Computed values

Within DFT (PBEsol), ZnCdHfSnO6 (R3, No. 146) is found to have an excess enthalpy over a mechanical mixture of R3 Zn2HfSnO6 and R3 Cd2HfSnO6 of 15.05 meV/atom and a reciprocal of the direction-averaged inverse hole effective mass of 2.119 m_e.